First-principles data

Sc2PbC in P63/mmc, face: (1 0 2), rich: Pb; r2SCAN; E_surf of the most favourable (102) termination at the Pb-rich extreme 1.00 J/m^2; work function of the most stable (102) termination in the Pb-rich limit 3.77 eV